Calculated properties

Task: estimate the B2GP-PLYP-D3(BJ)//ωB97X-D3(BJ) result for the F-loss channel forming WF5⁻ in DEA to gaseous WF6 (remark: not checked against measurements).
Answer: minimum energy thermochemically required for the reaction at 0 K 2.79 eV

Task: estimate the HSE06 at r2SCAN's lattice result for interstitial H next to interstitial N in wurtzite AlN [P63mc] (charge 0, C1 symmetry, local vibrational mode: the 2nd highest of 4, a bend or wag of H across its bond to N).
Answer: ν_harm 1511 cm⁻¹

Q: What does r2SCAN+rVV10 give for a Mo atom (in C5MoO5; bonded to 5 C, and to Si of the surface) of reacted Mo(CO)6 (split into C5MoO5 (on Si) and CO (on Si)) on pristine p(2×2)-reconstructed Si(100) with buckled dimers (coverage 0.85 per nm²) (remark: other products may be lower)?
A: The minimum bond distance r_min(Mo–C) is 1.94 angstrom, the longest Mo-C bond distance is 2.10 angstrom, the Mo–Si bond length to the surface is 2.64 angstrom and the vertical position with respect to the top non-H surface atom prior to adsorption is 2.2 angstrom.

Task: estimate the HSE06//r2SCAN+rVV10 result for initially bare β-Si3N4(10-10), after adsorbing 6.8 HCl per nm² (1.32 nm² cell) (remark: a rebuilt layer, which a real surface needn't reach).
Answer: highest occupied energy level in the top half of the slab with respect to vacuum -7.01 eV and local LUMO energy in the slab's upper half (vacuum level as zero) -1.41 eV

Task: estimate the PBEsol ΔSCF on r2SCAN+rVV10 geometries result for a C atom (bonded to 3 H and Hf) of intact adsorbed Hf(MeCp)2Me(OMe) on hydroxylated monoclinic HfO2(-111), with 2.3 terminal OH and 2.3 bridging OH per nm² (coverage 0.76 per nm²) (remark: its lab check passed, but had no case like this).
Answer: EB(C 1s) (adsorbate-free surface E_vac = 0, calibrated to one experimental line) 287.74 eV

Q: What does transition-state theory on r2SCAN-D4//PBE0-D3(BJ) give for the gas-phase reaction SeBr2 + NH3 → SeBr(NH2) + HBr (remark: not checked against measurements; the saddle lies below the separated products; the barrier from the reactants' complex may be much higher)?
A: The log10 of the pseudo-first-order rate constant in s⁻¹ at 100 Pa of co-reactant and 200 °C is 0.3, the log10 of the pseudo-first-order rate constant in s⁻¹ at 100 Pa of co-reactant and 300 °C is 0.6 and the log10 of the pseudo-first-order rate constant in s⁻¹ at 100 Pa of co-reactant and 400 °C is 0.9.

Task: estimate the transition-state theory on HSE06-D3(BJ)//r2SCAN+rVV10 result for the reaction SiH4(g) → SiH3* + H* (dissociative adsorption) at the two atoms of one dimer (bare Ge and bare Ge) on Ge(001)-(2×1):Cl surface, apart from the reacting sites (2.56 nm² cell) (remark: r2SCAN+rVV10 missed its lab check on barriers; the adsorbed state is at another site).
Answer: log10(k/s⁻¹) from the adsorbed state at 300 °C 7.1, log10(k/s⁻¹) from the adsorbed state at 400 °C 8.1 and log10(k/s⁻¹) from the adsorbed state at 500 °C 8.8

Q: What does optB88-vdW//rev-vdW-DF2 give for adsorbed CH3NC(CH3)NCH2 on Ni/Si-terminated NiSi(111) (remark: the same calculation in rev-vdW-DF2 missed its lab check)?
A: The adsorption energy, with more negative values meaning stronger binding is -3.28 eV and the E_form (ref. CH4(g), NH3(g), H2(g)) is 2.75 eV.

Task: estimate the HSE result for the point defect Sb(Si) in α-quartz SiO2 [P3221] (charge 0, spin 1/2, about C1 symmetry, nucleus: O with 2 Si at 1.62 to 1.63 Å, 3.32 Å from the atom with the most spin).
Answer: local p-channel spin population (PAW-sphere projection) 0.006 electrons

Q: What does r2SCAN on HSE06 geometries give for the point defect C(i) in cubic diamond (C) (charge -1, spin 1/2, about C2v symmetry, nucleus: C with 3 C at 1.30 to 1.41 Å, part of the defect and with the most spin)?
A: The integrated spin magnetization in the atom's Voronoi volume is 0.664 electrons.

Q: What does rev-vdW-DF2//r2SCAN+rVV10 give for the reaction Mg* + 2 F* + 2 Ga(NMe2)3(g) → Mg vacancy + Mg(NMe2)2(g) + 2 GaF(NMe2)2(g) at a top Mg atom (originally bonded to 5 F) on MgF2(110) (1.58 nm² cell) (remark: r2SCAN+rVV10 missed its lab check on which materials etch)?
A: The net reaction energy per atom removed is 6.85 eV.

Q: What does LAK on r2SCAN geometries give for an O atom (of a hydroxyl; neighbours In at 2.12 Å (which has 6 O), In at 2.30 Å (6 O), In at 2.41 Å (4 O); H at 1.022 Å; 1.02 Å from the defect) at interstitial H (charge -1; as a hydroxyl; nearest metals Zn at 2.6 Å, In at 2.7 Å, In at 2.7 Å, In at 2.7 Å and In at 2.9 Å) in amorphous InGaZnO4 (cooled at 270 K/ps) (remark: such values missed their lab check; a learned potential made the glass; it may ionize in a larger cell; metals trap two of the electrons, and in HSE06 such forms are almost never as stable as charge +1)?
A: The ¹⁷O quadrupolar coupling constant C_Q is -3.75 MHz and the electric field gradient asymmetry parameter is 0.41.

Task: estimate the r2SCAN-D4//ωB97X-D3(BJ) result for the H-loss channel forming BBr2⁻ in DEA to gaseous BHBr2 (remark: not checked against measurements).
Answer: minimum energy thermochemically required for the reaction at 0 K 2.78 eV

Q: What does r2SCAN+rVV10 give for the ligand transfer F* + AlCl(CH3)2 → Cl* + AlF(CH3)2, which hands Cl to a top Sc atom (originally bonded to 5 F) on five-coordinate site of ScF3(100) (1.62 nm² cell) (remark: this method missed its lab check on barriers; a lower path may exist; no saddle was found)?
A: The activation energy Ea, referenced to the adsorbed state is 2.17 eV.

Task: estimate the r2SCAN+rVV10 result for polar orthorhombic (Pca21) HfO2 with Sc on 6.25% of the cation sites and W on 3.12% of the cation sites (stress-free, one quasi-random Hf29Sc2WO64 cell).
Answer: average Bader charge of Sc 2.14 e, average Bader charge of Hf 2.73 e, average Bader charge of W 3.14 e and average Bader charge of O -1.35 e

Q: What does DD-r2SCAN give for the O(P)-O(P) associate in InP (in its lowest form at each charge)?
A: The (2+/0) transition level above the valence band is 0.63 eV, the d(ET − EV)/dp, +2/0 level is -45 meV/GPa and the ∂(E_CBM − ε(+2/0))/∂P is 132 meV/GPa.

Q: What does r2SCAN on HSE06 geometries give for O on As's site next to a vacancy of Ga in zinc-blende GaAs [F-43m] (charge 0, spin 1, about Cs symmetry, nucleus: As with 4 Ga at 2.45 to 2.47 Å, 4.09 Å from the atom with the most spin, mean of 2 alike)?
A: The CQ(⁷⁵As) is 8.95 MHz and the integrated spin magnetization in the atom's Voronoi volume is 0.039 electrons.

Q: What does r²SCAN give for interstitial O in a non-crystalline In-Ga-Zn mixed oxide (In:Ga:Zn = 5:1:6 by moles of metal) (at a site where it rests at charge 0 as a peroxide ion, with O bonded to In at 2.17 Å, Zn at 2.21 Å, In at 2.55 Å, and O bonded to In at 2.13 Å, In at 2.38 Å, In at 2.41 Å) (remark: a learned potential made the glass; not checked against measurements, and a related check on crystals missed; a single hole may be bound too weakly; one site in one model; in a larger cell the conduction band may take its electrons)?
A: The effective U of the defect is 0.05 eV.

Task: estimate the scalar-relativistic PBE0 result for a pair of neutral He and Ni atoms in vacuum (lowest electronic state found, relative to the separate atoms) (remark: not checked against measurements).
Answer: interaction potential at an internuclear distance of 0.25 Å 762.4 eV, interaction potential at an internuclear distance of 0.3 Å 490.3 eV, interaction potential at an internuclear distance of 0.35 Å 327.1 eV, interaction potential at an internuclear distance of 0.4 Å 225.7 eV, interaction potential at an internuclear distance of 0.45 Å 160.5 eV and interaction potential at an internuclear distance of 0.5 Å 117.2 eV

Task: estimate the rev-vdW-DF2//r2SCAN+rVV10 result for the reaction [C4H12NSi]* + Ru(EtCp)2 → EtCp* + [C4H12NSi]Ru(EtCp)* (Ru(EtCp)2 = bis(ethylcyclopentadienyl)ruthenium) at a full inhibitor layer of bis(dimethylamino)dimethylsilane (bound by SiMe2(NMe2)2 + H* → SiC4H12N* + C2H7N; 2.3 per nm²) on hydroxylated monoclinic ZrO2 (-111) surface with a bridging OH density of 4.5 nm⁻² (1.33 nm² cell) (remark: not checked against measurements; from a constrained structure, not a true saddle; the reference layer relaxed to a lower form).
Answer: apparent barrier (transition state vs. separated reactants) 5.26 eV and activation energy Ea referenced to the adsorbed state 5.78 eV

Q: What does harmonic transition-state theory on RPBE//rev-vdW-DF2 give for the reaction Ru(C6H6)(chd)* → Ru(cyclo[CH2CHCHCHCHCH])(C6H6)* + H* on Ru(0001) precovered with 5.0 O per nm² (1.59 nm² cell, chd: 1,3-cyclohexadiene) (remark: any barrier to entering the layer is left out; may be too fast, as any rise to the separated fragments isn't counted)?
A: The decadic logarithm of the reactive sticking coefficient at 300 °C in the absence of blocking by the layer is -18.1.

Task: estimate the optB88-vdW//rev-vdW-DF2 result for the decomposition of surface-bound HCOOH to surface-bound CHOH and oxygen adatom on Rh(111) (remark: not checked against measurements).
Answer: reaction energy with each species adsorbed separately 0.23 eV

Task: estimate the rev-vdW-DF2 result for solid Mo(C9H14Si)2 (C9H14Si has SMILES C[Si](C)(C)c1ccccc1) (molecular crystal, space group P212121, 4 formula units per primitive cell, hypothetical packing copied from the Cr analogue).
Answer: density 1.426 g cm⁻³, length of the shortest crystallographic axis 6.351 angstrom, second-shortest cell length 16.884 angstrom and longest lattice parameter 17.227 angstrom

Q: What does PBEsol ΔSCF on HSE06 geometries give for an O atom (bonded to 3 Hf at 2.03 to 2.16 Å; 5.7 Å into the orthorhombic HfO2 from the interface) in a stack of o-HfO2(100)/a-SiO2 heterostructure (remark: atoms' shifts narrowly missed their lab check; one small model of the interface)?
A: The ΔBE(O 1s) vs. the o-HfO2 interior mean is -0.22 eV, the initial-state part of the O 1s shift (relative to the mean line inside the orthorhombic HfO2) is -0.18 eV and the final-state (screening) part of the O 1s shift (relative to the mean line inside the orthorhombic HfO2) is -0.04 eV.

Task: estimate the B3LYP-D4/C-PCM result for GeH(SiH3)2-H(aq) (before any attack on the bond shown by the dash).
Answer: Ge–H_LG distance (LG: leaving group) 1.545 angstrom

Q: What does B3LYP-D4/C-PCM give for the aqueous cleavage of the Si-O bond of SiF2-O in the ring SiF2O(SiH2O)4 (a cluster model of SiO2) by HF (3 further explicit waters, etchant at 1 mol/L, associative path) (remark: this method missed its lab check)?
A: The G(top) − G(bottom) at 25 °C for the two points that set the ωB97M-V barrier is 55.2 kJ/mol.

Task: estimate the RPBE//rev-vdW-DF2 result for cyclo[CCHCHCHCHCH] adsorbed on Al-terminated γ-TiAl(110) (remark: the same calculation in rev-vdW-DF2 missed its lab check).
Answer: formation energy relative to CH4(g) and H2(g) 7.95 eV

Task: estimate the HISS result for an O vacancy in amorphous In-Ga-Zn oxide (In:Ga:Zn = 2:1:2) (Fermi level at the conduction band minimum, against ½O2) (remark: a learned potential made the glass; not checked against measurements).
Answer: standard deviation over samples of the minimum E_form plus long-range migration barrier, charge state +2 0.13 eV

Task: estimate the B2GP-PLYP-D3(BJ)//ωB97X-D3(BJ) result for the gas-phase dissociative electron attachment e⁻ + MoO2MeCl → MoO2Cl + CH3⁻ (remark: not checked against measurements).
Answer: minimum energy thermochemically required for the reaction at 0 K 3.09 eV

Task: estimate the LC-ωPBE-D3(BJ)/SMD//B3LYP-D4 with no outer waters result for the aqueous equilibrium [Ag(H2O)5]⁺ + C6H5N3 ⇌ [Ag(C6H5N3)(H2O)3]⁺ + 2 H2O (ligand, in any protonation state: benzotriazole) (remark: the same calculation in ωB97M-V/SMD missed its lab check; the method's mean absolute error on like measurements is 8.8 log units; a structure keeps a stray imaginary mode).
Answer: log₁₀ K_bind (25 °C) 0.7

Q: What does PBE0-D3(BJ)/SMD//B3LYP-D4 give for the NH3-assisted H2O2 oxidation of the Si-Si bond of the Si model cluster Si(SiH3)2(OH)-SiH3 in aqueous solution (3 further explicit waters, etchant at 1 mol/L, its parts already together, multistep oxidation) (remark: this method missed its lab check)?
A: The ΔG‡ at 25 °C (maximum rise in G from the reactants or any prior minimum) is 56.9 kJ/mol and the log10 k (Eyring, per bond, k in s⁻¹, 25 °C, 1 M preassociated etchant) is 2.8.

Task: estimate the B2GP-PLYP-D3(BJ)//ωB97X-D3(BJ) result for the gas-phase dissociative ionization e⁻ + ZnEt(OiPr) → Zn(OiPr) + C2H5⁺ + 2 e⁻ (remark: not checked against measurements).
Answer: minimum energy thermochemically required for the reaction at 0 K 10.98 eV